First-principles data

CrThS3 (P21/m, monoclinic), ion: Li, by: interstitial
functional: the learned potential PET-OMat (on structures that it relaxed and DFT didn't)
migration barrier for interstitial Li, by a learned potential: 0.77 eV
migration barrier for interstitial Li in all three directions, by a learned potential: 2.54 eV